| crystal | space group | system | functional | remark | result |
|---|---|---|---|---|---|
| spinel MgGa2O4 | Fd-3m | (310) surface | r²SCAN | - | specific surface energy 1.60 J m-2 |
| Ce3BiO4 | P4/mmm | - | revTPSS | the magnetic order is undecided | magnetic moment per atom 0.20 μB per atom |
| TaMo4 | I4/mmm | (105) surface | learned potential, on a structure that it relaxed and DFT didn't | - | E_ads(H) from an ML potential on its own relaxed geometry without DFT relaxation -0.93 eV; E_ads(C) from an ML potential on its own relaxed geometry without DFT relaxation 1.15 eV; E_ads of CH3 (MLIP energy and geometry, no DFT relaxation) -0.29 eV |
| MgMnO3 | R-3 | - | r2SCAN+U | - | average volume per atom 9.7 A^3/atom |
| cubic K2Sn2O3 | - | - | evGW0 | - | theoretical electronic band gap 2.75 eV |
| CaCdMn11Al7Si11O44(AsO4) | P1 | - | r2SCAN+U | - | bulk elastic modulus 168 GPa |
| Al2GeO5 | C2/c | (10-1) surface | r²SCAN | - | VBM depth below vacuum 7.33 eV |
| Ba2MgTeS2 | Pnma | - | r2SCAN+rVV10 | - | average volume per atom 30.5 A^3/atom |